DFT results

When Na2Ca(CO3)2 (space group P1) (temperature: 800) is calculated with PET-MAD, the mean αL (300–800 K) from uMLIP molecular dynamics is 30.3 ×10⁻⁶ K⁻¹.
We ran PET-OMat on orthorhombic LiMg2In intermetallic (space group Pmmn) (temperature: 800) and found that its mean αL (300–800 K) from uMLIP molecular dynamics is 35.1 ×10⁻⁶ K⁻¹ and its thermal expansion anisotropy (max − min over the cell axes) from 300 K to 800 K in MD with a universal interatomic potential is 15.5 ×10⁻⁶ K⁻¹.